DFT results

We ran PBE on a 2D sheet of GST124 (remark: doubtful) and found that its ionization potential is 4.55 eV.
When a 2D sheet of In3AlGa2Se6 is calculated with r2SCAN (remark: doubtful), the EA is 4.30 eV.
We ran MACE-MPA-0 (machine-learned potential) on the neutral Zn_In defect in ScZnInO4 (R3m) (28-atom supercell, referenced to the pure elements) and found that its formation enthalpy is 1.63 eV.
We ran PBE+D3(BJ) on a sheet of Si2AsP (Cm) (1 layer) and found that its effective mass of electrons is 0.26 m₀.